DFT results

Compound & Space group & System & Method & Calculated bandgap energy [eV] & experiment \\
\hline
cubic ZrMoV4 & #216 & - & mBEEF & 0.0 & - \\
tetragonal YInSbAsO8 & #119 & - & HISS & 4.5 & - \\
trigonal InAl5As3Bi3 & #156 & keeping the InAl5As3Sb3 lattice & HSE & 0.4 & - \\
orthorhombic Sr2HfO4 & #55 & biaxial ε_∥ = +1.5%, (001) plane & r²SCAN & 4.0 & - \\
LaGa2Al4 & Cmmm & - & r²SCAN & 0.0 & - \\
zinc-blende gallium phosphide & - & - & evGW@r2SCAN & 2.4 & band gap 2.26 eV (zinc blende, indirect) \\
tetragonal Sc2O & #129 & - & HSE03 & 0.0 & - \\
orthorhombic SrHfO3 (strontium hafnate) & #63 & biaxial ε_∥ = -2%, (001) plane & TPSSh & 4.8 & unstrained SrHfO3 (cubic perovskite, Pm-3m): band gap 6.1 eV \\
Al2PSb & R3m & - & GGA-PBEsol & 0.4 & - \\
rhombohedral Ga2Se2Te & #166 & ε_biax = +1% in the (0001) plane, all other strains zero & MGGAC & 0.0 & - \\
orthorhombic RbMgAuTe2 & #67 & - & HSE & 2.8 & - \\
tetragonal WRuIr2 & #119 & keeping the WRuNi2 lattice & revTPSS & 0.0 & - \\